DFT results

With DFT-r2SCAN, we obtain for V_N[0] in nitratine (NaNO₃) (space group R3̄c) (30-atom cell) an average outward breathing displacement of the defect's nearest neighbours of -0.360 angstrom and a largest atomic shift in the host crystal of 1.030 angstrom. With DFT-PBEsol, we obtain for the V-Pt-Ni compound VPtNi (space group Imm2) a cell volume per atom of 12.6 Å³ per atom. With DFT-PBEsol, we obtain for the (0 1 0) facet of Ti-Nb-Al compound TiNbAl₆ (space group C2/m) (9.6 Å film) (remark: doubtful: it includes the strain energy of another functional's geometry) a surface energy of 2.17 J m-2. Calculations on the Mn-Pd-Zn compound MnPd₄Zn (space group P2₁/m) with DFT (LDA) (remark: not the ground state) yield a net magnetic moment μ of 0.76 μB per atom.